Task: estimate the HSE06 hybrid DFT result for Li2MnIrO6 [C2].
Answer: computed VBM–CBM gap 1.8 eV

Q: What does HSE06 hybrid DFT give for AgCrS2 [R3m]?
A: The computed VBM–CBM gap is 2.0 eV.

Task: estimate the r2SCAN meta-GGA result for SrCu2Sn [R-3m].
Answer: ħω_p 4.54 eV, √⟨v_F²⟩ 8.18 ×10⁵ m/s, ρλ 20.4 ×10⁻¹⁶ Ω m², minimum plasma frequency 2.92 eV, ħω_p (max) 5.16 eV and best-axis ρλ 16.5 ×10⁻¹⁶ Ω m²

Task: estimate the r2SCAN + SOC result for Ba3AsCl3 [Pm-3m].
Answer: valence-band spin-orbit splitting ΔSO 0.13 eV, valence-band spin splitting 0.00 meV, valence-band spin-splitting coefficient α 0.00 eV Å, CB split-off energy 0.002 eV and SOC-induced conduction-band spin splitting 0.00 meV

Q: What does r2SCAN meta-GGA give for Ti2PtAl [Immm]?
A: The Bader volume averaged over Ti sites is 11.1 Å3, the Bader volume averaged over Pt sites is 27.7 Å3 and the Bader volume averaged over Al sites is 12.7 Å3.

Task: estimate the r2SCAN+rVV10 result for Na2AgCeBr8 [P-1].
Answer: density-of-states mass md* for holes 8.6 m_0, Nv at 300 K 6.3e+20 cm⁻³ and energy separation to the next valence band of the same spin 0.21 eV

Task: estimate the r2SCAN meta-GGA result for BaNiN [Pnma].
Answer: magnetic moment per atom 0.0 μ_B/atom

Q: What does r2SCAN meta-GGA give for Ni4CuZn2 [Immm]?
A: The volume per atom is 12 A^3/atom.

Q: What does r2SCAN meta-GGA give for Sr2Au4GaGe3 [P-4m2] (remark: metallic, and in good metals electrons carry most of the heat)?
A: The ratio of bulk modulus to shear modulus is 2.82, the vl is 3.49 km/s, the vt is 1.71 km/s, the average sound velocity is 1.92 km/s, the θ_Debye is 206 K and the theoretical minimum κL is 0.50 W/m·K.

Q: What does r2SCAN meta-GGA give for Ca4PdAg [C2/c]?
A: The average Bader charge of Ca is 1.18 e, the average Bader charge of Pd is -2.25 e and the average Bader charge of Ag is -2.49 e.

Task: estimate the r2SCAN+rVV10 result for C12H20Cl2N2OPt [P-1].
Answer: hull distance 163 meV/atom, cohesive energy Ec 4.45 eV/atom, theoretical density 2.25 g/cm3 and ΔEf with SOC -0.227 eV/atom

Task: estimate the HSE06 hybrid DFT result for C18H19BrO2 [P2_1].
Answer: computed VBM–CBM gap 3.7 eV